First-principles data

r2SCAN ΔSCF run on amorphous InGaZnO_x (In/Ga/Zn molar ratio 2/1/3), In atom (neighbours O at 2.11, 2.11, 2.13, 2.17, 2.20 and 2.31 Å; nearest metal Zn at 2.95 Å), defect-free, quenched sample 4 (remark: not checked against measurements; a learned potential made the glass) finished: In 3d BE shift vs. mean In BE of the defect-free film = -0.70 eV
HISS run on interstitial O near the interface of amorphous HfO2 on amorphous InGaZn4O7, 0.5 Å into the amorphous InGaZn4O7 from interface 1, bonded to 2 O at charge +2, bonded to 2 Hf + 1 Zn at charge -2 (remark: one site in one model; a metastable level in HSE06; the defect moves or rebonds away from this site; the same calculation in HSE06 missed its lab check) finished: defect level (0/-1) above EV of a-InGaZn4O7 = 2.88 eV
HSE06 on r2SCAN geometries run on amorphous InGaZnO_x (In/Ga/Zn molar ratio 3/1/2), O atom (bonded to 1 In, 1 Ga and 1 Zn; to 1 In, 1 Ga and 2 Zn without the defect; 3.14 Å from the defect) at interstitial H (charge +1; as a hydroxyl; nearest metals Zn at 2.4 Å, Zn at 2.5 Å, Zn at 2.7 Å, Zn at 2.8 Å and Ga at 3.1 Å) (remark: such values missed their lab check; a learned potential made the glass) finished: electric quadrupole coupling constant C_Q of the O-17 nucleus = 5.26 MHz
harmonic transition-state theory on r2SCAN+rVV10//rev-vdW-DF2 run on decomposition of chemisorbed or physisorbed SiCl2I to surface-bound SiCl2 and I on Si/Ti-terminated Ti5Si3(0001) (remark: the same calculation in rev-vdW-DF2 missed its lab check on barriers; run without spin, with rev-vdW-DF2's change with spin added; the program warned about an electronic state) finished: decadic logarithm of the forward rate coefficient in s⁻¹ at 200 °C = 4.6, decadic logarithm of the forward rate coefficient in s⁻¹ at 300 °C = 6.0, decadic logarithm of the forward rate coefficient in s⁻¹ at 400 °C = 6.9, log10 of the backward rate constant in site⁻¹ s⁻¹ at 300 °C and unit coverages = -7.2
HSE06 on r2SCAN geometries run on amorphous InGaZnO_x (In/Ga/Zn molar ratio 1/1/2), O atom (bonded to 2 Ga and 1 Zn at 1.85 to 1.89 Å), defect-free, quenched sample 8 (remark: such values missed their lab check; a learned potential made the glass) finished: electric quadrupole coupling constant C_Q of the O-17 nucleus = 5.58 MHz
r2SCAN ΔSCF run on non-crystalline In-Ga oxide of metal composition In:Ga = 1:1, In atom (with a share of the trapped electrons; neighbours O at 2.07, 2.17, 2.48 and 2.62 Å; nearest metal In at 2.73 Å; 2.67 Å from the defect) at interstitial H (charge -1; as a hydroxyl; nearest metals Ga at 2.4 Å, Ga at 2.6 Å, Ga at 2.6 Å, In at 2.7 Å and In at 3.4 Å) (remark: not checked against measurements; a learned potential made the glass; metals trap two of the electrons, and in HSE06 such forms are almost never as stable as charge +1; without the cell's charged background, about 0.2 eV higher per unit of positive charge) finished: In 3d BE shift vs. mean In BE of the defect-free film = -0.27 eV
HSE06 on r2SCAN+rVV10 geometries run on a bilayer of HfSSe (Se-Hf-S from the bottom) on SnS2 in AbC BaC stacking, sites lettered from the bottom, anions in capitals, strained to a common lattice (remark: not checked against measurements) finished: valence band maximum at the Γ point with respect to the top-surface vacuum level = -6.315 eV, layer 1 character of the valence-band maximum (bottom layer = 1) = 0.00 %, layer 2 character of the valence-band maximum (bottom layer = 1) = 100 %, vacuum-aligned CBM at M (top-side vacuum reference) = -4.969 eV, fraction of the CBM probability density in layer 1 from the bottom = 95 %, fraction of the CBM probability density in layer 2 from the bottom = 5 %
PW6B95-D3(BJ)//ωB97X-D3(BJ) run on the gas-phase protolysis Si(CH3)3(N(CH3)2) + CH3CH2OH → Si(CH3)2(N(CH3)2)(OCH2CH3) + CH4 finished: enthalpy of reaction at 298 K = -122.7 kJ/mol
r2SCAN run on Si in Fd-3m, Hf on Si's site at the Frank partial of interstitial type, Burgers vector 1/3⟨111⟩, line along ⟨110⟩, fault plane (111), core structure: 5/7 ring, with every atom fourfold, one defect per 15.4 Å of line finished: shortest interatomic distance to Hf at the core in charge state 0 = 2.56 angstrom, q_Löwdin(Hf) at the dislocation core, defect charge q = 0 = 0.63 e, distance r from the core center, most stable site, charge state 0 = 1.8 angstrom, excess Voronoi volume of its most stable site in the clean dislocation core, for charge state 0 = 5.0 %
DD-PBE0 on HSE06 geometries run on bixbyite In2O3 in Ia-3, N on O's site next to Ti on In's site, charge +1, spin 1/2, on the In site with 6 O at a mean 2.19 Å, about C1 symmetry, nucleus: Ti with 5 O at 1.90 to 2.19 Å and 1 N at 2.02 Å, part of the defect, 2.02 Å from the atom with the most spin (remark: this charge is never the stable one) finished: Voronoi spin population of the atom = -0.028 electrons
r2SCAN+rVV10 run on Ge(100)-(2×1), with one H on each dimer atom, etch step (*Ge)2GeCl2 → the surface without it + GeCl2(g) (GeCl2 leaving; once the site has reacted with 1 HCl), 1.28 nm² cell (remark: the saddle may be that of another motion; so low a frequency is only rough) finished: lower limit on the imaginary-mode frequency νi at the saddle point = 22 1/cm
r2SCAN+rVV10//rev-vdW-DF2 run on reaction Al(EtCp)Cl* → AlCl* + (EtCp)* on Al-terminated NiAl(100) (remark: the same calculation in rev-vdW-DF2 missed its lab check; an adsorbate's ring lies on the surface, and has nearly left its metal; the barrier may be far too high, as the path may not begin at the reactant's lowest pose; no saddle, as the path falls straight to the products) finished: forward barrier on the proposed reaction coordinate, measured from the adsorbed reactant = 0.56 eV
DD-r2SCAN run on α-quartz silica, defect pair of interstitial fluorine and a carbon substitutional on silicon, net spin 1 μB at charge -2 and 0 μB at charge -3 (remark: it has rearranged away from the named sites; a lower electronic state was found; the pair isn't bound at some charges; an unsure charge correction; one vibration describes it poorly; such values missed their lab check) finished: Huang-Rhys parameter for charge state -2, from the relaxed geometry of charge state -3 = 96, effective phonon energy ħΩ in charge state -2, along the -2/-3 configuration coordinate = 40 meV, Huang-Rhys parameter for charge state -3, from the relaxed geometry of charge state -2 = 78, effective phonon energy ħΩ in charge state -3, along the -2/-3 configuration coordinate = 43 meV
rev-vdW-DF2 on r2SCAN+rVV10 geometries run on Sr (single atom) / free-standing pristine 1L 1T-SnS2 (remark: the same calculation in r2SCAN+rVV10 missed its lab check; may not be converged; at its deepest site an atom of Sn is displaced; a lower state that displaces an atom of the sheet isn't counted) finished: depth of the deepest binding site below the free-atom energy (positive if bound) = 3.67 eV
r2SCAN+rVV10 run on Na-doped wurtzite ZnO with 8.33% cation substitution and compensating O vacancies on 4.17% of O sites, stress-free, one quasi-random Zn44Na4O46 cell (remark: this method missed its lab check) finished: ordinary component of the high-frequency dielectric tensor, E ⊥ c = 4.32, electronic contribution-only relative permittivity ε∞,33, 3 ∥ c = 4.39
LDA run on rock-salt MgO with 2 Al in place of Mg and 2 Li in place of Mg in a 16 f.u. cell, lowest arrangement found, stress-free, space group P4/mmm, pseudocubic axes a ≤ b ≤ c (remark: the same calculation in r2SCAN+rVV10 missed its lab check) finished: frequency of the soft mode polarized along a = 220 1/cm, frequency of the b-polarised soft phonon = 217 1/cm, ω_soft (E ∥ c) = 217 1/cm, Δε_soft/ε_ion along a = 0.51, soft-mode dielectric strength normalised to the sum over all polar phonons (E ∥ b) = 0.32, soft-mode fraction of the ionic dielectric constant along c = 0.32
r2SCAN+rVV10 run on layered hexagonal (held flat) AlN with Mg on 8.33% of the cation sites and Si on 8.33% of the cation sites, clamped to the wurtzite phase's (0001) plane at -1% biaxial strain, one quasi-random Al40Mg4Si4N48 cell finished: volume per cation = 18.36 Å³, ratio of lattice constants c/a = 1.454, (σxx + σyy)/2 with z along the plane normal, tensile positive = -40.2 GPa
harmonic transition-state theory on rev-vdW-DF2 run on Rh(acac)(CO)2* → Rh(CO)2* + acac* on Rh(211)/NH (7.9 NH per nm²), 1.78 nm² cell, acac: acetylacetonate (remark: this method missed its lab check on clean surfaces' barriers; DFT didn't follow the whole path; may be too fast, as any rise to the separated fragments isn't counted) finished: decadic logarithm of the forward rate coefficient in s⁻¹ at 200 °C = 1.0, decadic logarithm of the forward rate coefficient in s⁻¹ at 300 °C = 3.3, decadic logarithm of the forward rate coefficient in s⁻¹ at 400 °C = 4.9, common logarithm of the reaction probability per surface collision from the gas phase at 300 °C, layer blocking not included = -0.2
r2SCAN on HSE06 geometries run on alpha-alumina in R-3c, rhenium substitutional on aluminum, charge -1, spin 1/2, about C1 symmetry, nucleus: Al with 6 O at 1.81 to 2.00 Å, 3.28 Å from the atom with the most spin finished: ²⁷Al CQ = -3.91 MHz, Voronoi spin population of the atom = 0.003 electrons
LAK on r2SCAN geometries run on amorphous InGaZnO4 of low density (5.24 g/cm³), Ga atom (bonded to 4 O; 2.53 Å from the defect) at an O vacancy with one H 2.1 Å away (charge -1; as H on metal; the missing O was bonded to 2 Ga and 1 Zn; the metals nearest to the vacant site are Ga at 1.4 Å, Ga at 1.4 Å, Zn at 1.9 Å, Ga at 3.8 Å and In at 3.8 Å) (remark: such values missed their lab check; a learned potential made the glass; metals trap two of the electrons, and in HSE06 such forms are almost never as stable as charge +1) finished: NQCC C_Q for Ga-71 = -15.6 MHz
HSE06 on r2SCAN geometries run on amorphous InGaZnO_x (In/Ga/Zn molar ratio 2/1/2), O atom (bonded to 2 In and 1 Zn; 3.02 Å from the defect) at two interstitial H from a split H2 (charge 0; as one H on metal and a hydroxyl; the metals nearest to either H are Zn at 1.6 Å, In at 2.7 Å, In at 2.8 Å, Zn at 2.8 Å and In at 3.1 Å) (remark: such values missed their lab check; a learned potential made the glass; the sign means little, as η is near 1) finished: electric quadrupole coupling constant C_Q of the O-17 nucleus = -3.16 MHz
B2GP-PLYP-D3(BJ)//ωB97X-D3(BJ) run on the gas-phase dissociation SbCl2(NEt2) → SbCl2 + NEt2 (remark: not checked against measurements) finished: bond dissociation energy at 0 K = 2.45 eV
HSE06 run on sinoite (disilicon dinitride oxide), oxygen-on-nitrogen antisite, net spin 0 μB at charge -1 and 1 μB at charge -2, in a metastable form at charge -1 (remark: one charge is never the lowest (negative U); from an extrapolated curve; such barriers missed their lab check, and real ones can be far lower) finished: activation barrier for capture of an electron at charge -1, Marcus model = 0.20 eV, Marcus hole-capture barrier, q = -2 = 2.06 eV
PBEsol run on Cu in Fm-3m, adsorbed atomic Si on the (111) surface, unreconstructed, with the B step (close-packed, with a triangular microfacet), on the vicinal (332) surface with terraces 11.7 Å wide, one Si per 7.6 Å of step, with Si in the terrace's middle, bonded to 3 Cu of the terrace finished: vertical distance above the unrelaxed terrace plane = 1.62 angstrom, closest Si-Cu contact = 2.23 angstrom